GaTaO4 in C2 by GGA-PBEsol (remark: doubtful: it includes the strain energy of another functional's geometry) => formation energy from the elements -2.3 eV per atom
Ni1 Si4 Zr1 in R3̄m, no. 166 by MACE-MPA-0 (machine-learned potential) (remark: without LO-TO splitting) => ω_max(Γ) 370 cm-1
Lu1 O8 Sc1 Ta2 in P2, no. 3, under biaxial strain of -2.25% in the (001) plane by GGA-PBEsol => electron band mass 1.39 m_e
La6AgIn in P-6m2, on the lattice of Eu6AgIn by GGA-PBEsol => theoretical band gap Eg 0.0 eV
KYS2 in R-3m, +1.5% uniaxial strain along [11-20], other dimensions held by r²SCAN => directionally averaged hole effective mass (harmonic mean) 0.631 m_e, E_strain 1.650 meV per atom, σ (uniaxial, tension positive) 1.432 GPa
Ag4 Ni1 Pd1 Sn2 in Pm, no. 6, (001)-plane biaxial strain: +2%, cell clamped out of plane by GGA-PBEsol => mean nearest-neighbour (NN) spacing 2.794 Å, distance from tin to the closest atom in its first coordination shell 2.741 Å, maximum first-shell bond length around tin 3.155 Å
Sr2SbCl in P3m1 by GGA-PBEsol => formation energy from the elements -1.5 eV per atom
Ag1 As3 in Pm3̄m, no. 221 by GGA-PBE => density 7.097 g/cc, mean nearest-neighbour (NN) spacing 3.019 Å, a 4.269 Å, average nearest-neighbor distance at the 12-coordinate As site 3.019 Å
Co2 Ni1 Ru1 Si8 in C2/m, no. 12 by MS2 => atomic volume 13 Å³/atom
zinc-blende SiGe in F-43m, +1% uniaxial strain along [111] by LDA => softest optical mode frequency at q = 0 (negative if unstable) 410.8 cm-1
huntite-type YSc₃B₄O₁₂ by GGA-PBEsol => directionally averaged hole effective mass (harmonic mean) 2.362 m_e
Co4 Cr1 Ti1 in F4̄3m, no. 216, under biaxial strain of -1.5% in the (001) plane by MACE-MPA-0 (machine-learned potential) => E_strain 4.518 meV per atom, average in-plane stress (tensile positive) -4.008 GPa